Simulation summary

r²SCAN run on tetragonal BaVNiAs2 in P4/nmm finished: density = 6.23 g/cm³, energy above competing phases = 2 meV/atom, cohesive energy = 4.23 eV/atom, states at Fermi level = 0.51 per eV per atom
r²SCAN run on cubic Tm2MgO4 in Fd-3m finished: formation energy = -3.56 eV per atom